Computed values

- LaBiAl2O6 (R32), ε_biax = +1.5% in the (0001) plane: r2SCAN computed smallest direct gap 3.056 eV
- PtPdSi2 (Pmn21): r2SCAN lattice constant a 3.544 Å, lattice constant b 5.596 Å, lattice constant c 6.030 Å, density 9.933 g/cm³, mean distance to the nearest neighbour 2.428 Å, shortest distance from Pd to its first shell of neighbours 2.417 Å
- PdNi3Si4 (Pm), +1% biaxial strain in the (001) plane: LDA computed band gap 0.00 eV
- Sr2RuSnO6 (I4/m), at 2.5 GPa: r²SCAN+rVV10 net moment 0.20 μB per atom